Simulation summary

At the RPBE ΔSCF on r2SCAN+rVV10 geometries level, a C atom (in CO; bonded to O, and to 4 Ta of the surface) of reacted W(CO)6 (split into C5O5W (on Ta) and CO (on Ta)) on bare Ta(110) (coverage 0.81 per nm²) (remark: its lab check passed, but had no case like this; other products may be lower) shows a C 1s binding energy (referenced to the Fermi level, calibrated to one measured line) of 284.15 eV.

According to HSE06 ΔSCF on r2SCAN+rVV10 geometries, a C atom (bonded to 2 O and C) of intact adsorbed acetic acid on AlN(0001) with a 3:4 ratio of adsorbed F to top-layer Al (coverage 1.00 per nm²) (remark: its lab check passed, but had no case like this; the slab has an unscreened polarization field; the slab's own field lowers the top's lines by roughly 0.55 eV against the substrate's; a bond of the surface opens; less sure, as electrons probably drifted into a level that the hole pulls down) has a C 1s BE (vs. E_vac of the adsorbate-free surface, one-point calibration to experiment) of 297.09 eV.

At the PBEsol ΔSCF on r2SCAN+rVV10 geometries level, a C atom (in CH3; bonded to 3 H, and to Al of the surface) of the adsorbed product of the step GaMe3 → GaMe2* + Me* on pristine aluminum (111) substrate (coverage 0.91 per nm²) (remark: its lab check passed, but had no case like this; the product may have lower forms) shows a C 1s binding energy (referenced to the Fermi level, calibrated to one measured line) of 283.21 eV.

At the PBEsol ΔSCF on r2SCAN+rVV10 geometries level, a C atom (in a molecule with no bond to the surface; bonded to N and 3 C) of intact adsorbed tBuNH2 on α-cristobalite SiO2(101) surface with 4.9 single silanol groups per nm² (coverage 0.61 per nm²) (remark: its lab check passed, but had no case like this) shows a C 1s BE (vs. E_vac of the adsorbate-free surface, one-point calibration to experiment) of 291.73 eV.

At the HSE06 ΔSCF on r2SCAN+rVV10 geometries level, a C atom (in C5H5; bonded to H and 2 C, and to Si of the surface; one of 2 alike) of the adsorbed product of the step MgCp2 → Mg(C5H5)* + C5H5* on bare Si(100), with buckled dimers (p(2×2)) (coverage 0.85 per nm²) (remark: its lab check passed, but had no case like this; the product may have lower forms; less sure, as electrons probably drifted into a level that the hole pulls down) shows a C 1s BE (vs. E_vac of the adsorbate-free surface, one-point calibration to experiment) of 290.11 eV.

According to PBEsol ΔSCF on r2SCAN+rVV10 geometries, a C atom (in C8H21N2Sn; bonded to 3 H and C; one of 3 alike) of the adsorbed product of the step O-H* + Sn(tBu)(NMe2)3 → O-Sn(tBu)(NMe2)2* + HNMe2 on hydroxylated wurtzite ZnO(0001) (5.6 bridging OH/nm²) (coverage 0.92 per nm²) (remark: its lab check passed, but had no case like this; the slab has an unscreened polarization field; the slab's own field lowers the top's lines by roughly 0.2 eV against the substrate's; the product may have lower forms) has a C 1s BE (vs. E_vac of the adsorbate-free surface, one-point calibration to experiment) of 288.40 eV.

At the r2SCAN ΔSCF on r2SCAN+rVV10 geometries level, a C atom (in C6H18N3O3Ti; bonded to 3 H and N; one of 5 alike) of the adsorbed product of the step O-Ti(NMe2)3* + O3 → O-Ti(NMe2)2(NMeCH2-OOOH)* (earlier: Ti(NMe2)4 binds at O-H and loses NMe2 as HNMe2) on TiO2(001) (anatase, hydroxylated, terminal OH at 4.7 nm⁻²) (coverage 0.78 per nm²) (remark: its lab check passed, but had no case like this; the real surface's full reconstruction is left out; the product may have lower forms) shows a C 1s BE (vs. E_vac of the adsorbate-free surface, one-point calibration to experiment) of 290.96 eV.

At the RPBE ΔSCF on r2SCAN+rVV10 geometries level, a C atom (in C8H10O2Ru; bonded to 3 H and C; one of 2 alike) of the adsorbed product of the step Ru(dmbd)(CO)3 → Ru(dmbd)(CO)2* + CO* (dmbd = 2,3-dimethylbutadiene) on pristine tungsten (110) substrate (coverage 0.88 per nm²) (remark: its lab check passed, but had no case like this; the product may have lower forms) shows a C 1s binding energy (referenced to the Fermi level, calibrated to one measured line) of 284.58 eV.

According to RPBE ΔSCF on r2SCAN+rVV10 geometries, a C atom (in C7H9; bonded to H and 2 C, and to Ir of the surface; C-C 1.44 to 1.48 Å, C-surface Ir 2.19 Å; one of 3 alike) of the adsorbed product of the step Ru(EtCp)2 → Ru(EtCp)* + EtCp* on bare Ir(111) (coverage 0.98 per nm²) (remark: its lab check passed, but had no case like this; the product may have lower forms) has a C 1s binding energy (referenced to the Fermi level, calibrated to one measured line) of 284.24 eV.

According to RPBE ΔSCF on r2SCAN+rVV10 geometries, a C atom (bonded to H, 2 C and Ru, and to Ni of the surface) of intact adsorbed RuCp2 on bare Pnma-NiSi(010) (shortest cell edge along b) (coverage 0.89 per nm²) (remark: its lab check passed, but had no case like this; the thin slab distorts; the surface is metastable, as it has a lower form; partly dissociated, with a bond stretched by over 18%) has a C 1s binding energy (referenced to the Fermi level, calibrated to one measured line) of 284.67 eV.

According to HSE06 ΔSCF on r2SCAN+rVV10 geometries, a C atom (bonded to H and 2 C, and to La of the surface) of intact adsorbed acetylacetone (enol) on unfunctionalized (0001) face of hexagonal La2O3 (coverage 0.83 per nm²) (remark: its lab check passed, but had no case like this; at best metastable, as a reacted form is lower; a little less sure, as it converged slowly) has a C 1s BE (vs. E_vac of the adsorbate-free surface, one-point calibration to experiment) of 288.29 eV.

According to r2SCAN ΔSCF on r2SCAN+rVV10 geometries, a C atom (in C11H24N3Zr; bonded to 3 H and N; one of 6 alike) of reacted ZrCp(NMe2)3 (turned into C11H24N3Zr (with H from the slab, on O)) on β-Si3N4 (0001) facet functionalized with OH at 6.0/nm² and NH at 6.0/nm² (coverage 0.67 per nm²) (remark: its lab check passed, but had no case like this; the surface is metastable, as it has a lower form; other products may be lower) has a C 1s BE (vs. E_vac of the adsorbate-free surface, one-point calibration to experiment) of 290.63 eV.

At the r2SCAN ΔSCF on r2SCAN+rVV10 geometries level, a C atom (bonded to H, N and 2 C; one of 2 alike) of intact adsorbed SiH3(NiPr2) on bare Ge(100), with buckled dimers (p(2×2)) (coverage 0.78 per nm²) (remark: its lab check passed, but had no case like this) shows a C 1s BE (vs. E_vac of the adsorbate-free surface, one-point calibration to experiment) of 291.02 eV.

At the r2SCAN ΔSCF on r2SCAN+rVV10 geometries level, a C atom (bonded to H, O and 2 C) of intact adsorbed AlMe2(OiPr) on pristine copper (111) substrate (coverage 0.67 per nm²) (remark: its lab check passed, but had no case like this) shows a C 1s binding energy (referenced to the Fermi level, calibrated to one measured line) of 286.14 eV.

According to r2SCAN ΔSCF on r2SCAN+rVV10 geometries, a C atom (in C12H29N3Ta; bonded to 3 H and C; one of 7 alike) of the adsorbed product of the step O-H* + Ta(NtBu)(NEt2)3 → O-Ta(NtBu)(NEt2)2* + HNEt2 on hydroxylated monoclinic ZrO2(001), with 7.5 bridging OH per nm² (coverage 0.93 per nm²) (remark: its lab check passed, but had no case like this; the product may have lower forms) has a C 1s BE (vs. E_vac of the adsorbate-free surface, one-point calibration to experiment) of 289.40 eV.

According to HSE06 ΔSCF on r2SCAN+rVV10 geometries, a C atom (in C6H19HfN3; bonded to 3 H and N; C-N 1.47 Å; one of 2 alike) of reacted Hf(NMe2)4 (split into C6H19HfN3 (with H from the slab, on Hf and O) and C2H7N (with H from the slab, with no bond to the surface)) on hydroxylated m-HfO2(-111) termination (per nm²: 2.3 terminal OH, 2.3 μ-OH, 2.3 H2O) (coverage 0.76 per nm²) (remark: its lab check passed, but had no case like this; other products may be lower) has a C 1s BE (vs. E_vac of the adsorbate-free surface, one-point calibration to experiment) of 291.33 eV.

According to HSE06 ΔSCF on r2SCAN+rVV10 geometries, a C atom (bonded to O and 2 Co; one of 2 alike) of gaseous dicobalt octacarbonyl (Co2(CO)8) (isolated molecule) has an E_B(C 1s) (E_vac = 0, calibrated to one experimental line) of 293.37 eV and a ΔE_B(C 1s) relative to C bound to 4 H in CH4(g) of 2.53 eV.

At the r2SCAN ΔSCF on r2SCAN+rVV10 geometries level, a C atom (bonded to 3 H and Ga; C-Ga 2.01 Å; one of 2 alike) of intact adsorbed GaMe3 on GaAs(110) (clean surface) (coverage 0.74 per nm²) (remark: its lab check passed, but had no case like this; at best metastable, as a reacted form is lower) shows a C 1s BE (vs. E_vac of the adsorbate-free surface, one-point calibration to experiment) of 288.13 eV.

At the PBEsol ΔSCF on r2SCAN+rVV10 geometries level, a C atom (in a molecule with no bond to the surface; bonded to H, 2 C and Mo; one of 12 alike) of intact adsorbed Mo(C6H6)2 on amorphous Al2O3 with 7.2 OH per nm² (coverage 0.90 per nm²) (remark: its lab check passed, but had no case like this; one small patch, and a learned potential made the glass; the surface is metastable, as it has a lower form) shows a C 1s BE (vs. E_vac of the adsorbate-free surface, one-point calibration to experiment) of 289.33 eV.

According to RPBE ΔSCF on r2SCAN+rVV10 geometries, a C atom (bonded to H and 2 C, and to Ru of the surface; C-C 1.43 to 1.46 Å, C-surface Ru 2.22 Å) of intact adsorbed Ru(acac)3 on bare Ru(0001) (coverage 0.63 per nm²) (remark: its lab check passed, but had no case like this; partly dissociated, with a bond stretched by over 18%) has a C 1s binding energy (referenced to the Fermi level, calibrated to one measured line) of 284.02 eV.

At the HSE06 ΔSCF on r2SCAN+rVV10 geometries level, a C atom (bonded to H and 2 C, and to Si of the surface) of intact adsorbed acetylacetone (enol) on bare 4H-SiC(11-20) (coverage 0.93 per nm²) (remark: at best metastable, as a reacted form is lower) shows a C 1s BE (vs. E_vac of the adsorbate-free surface, one-point calibration to experiment) of 289.09 eV and a ΔE_B(C 1s) relative to the substrate line of 1.19 eV.

At the PBEsol ΔSCF on r2SCAN+rVV10 geometries level, a C atom (in C6H16N2Zr; bonded to 2 H, N and C; one of 2 alike) of the adsorbed product of the step O-H* + O-Zr(NEtMe)3* → (O)2Zr(NEtMe)2* + HNEtMe (earlier: Zr(NEtMe)4 binds at O-H and loses NEtMe as HNEtMe) on a-InGaZnO4 (6.9 OH/nm²) (coverage 0.86 per nm²) (remark: its lab check passed, but had no case like this; one small patch, and a learned potential made the glass; the surface is metastable, as it has a lower form; the product may have lower forms) shows a C 1s BE (vs. E_vac of the adsorbate-free surface, one-point calibration to experiment) of 290.22 eV.

At the r2SCAN ΔSCF on r2SCAN+rVV10 geometries level, a C atom (in C4H10AlO; bonded to 3 H and Al) of the adsorbed product of the step O-H* + AlMe2(OiPr) → O-AlMe(OiPr)* + CH4 on a-Ta2O5 (4.7 OH/nm²) (coverage 0.79 per nm²) (remark: its lab check passed, but had no case like this; one small patch, and a learned potential made the glass; the surface is metastable, as it has a lower form; the product may have lower forms) shows a C 1s BE (vs. E_vac of the adsorbate-free surface, one-point calibration to experiment) of 287.93 eV.

According to r2SCAN ΔSCF on r2SCAN+rVV10 geometries, a C atom (bonded to H and 2 C, and to Ru and Al of the surface) of intact adsorbed CoCp2 on bare RuAl(110) (coverage 1.00 per nm²) (remark: its lab check passed, but had no case like this; partly dissociated, with a bond stretched by over 18%; may be in another magnetic state; at best metastable, as a reacted form is lower) has a C 1s binding energy (referenced to the Fermi level, calibrated to one measured line) of 284.07 eV.

According to r2SCAN ΔSCF on r2SCAN+rVV10 geometries, a C atom (bonded to 3 H and Al; one of 2 alike) of intact adsorbed AlMe2(OiPr) on (111) face of TiN with NH filling all positions of the missing next nitrogen layer (coverage 1.08 per nm²) (remark: its lab check passed, but had no case like this; an idealized termination; the hole is probably overscreened in this small cell) has a C 1s binding energy (referenced to the Fermi level, calibrated to one measured line) of 283.93 eV.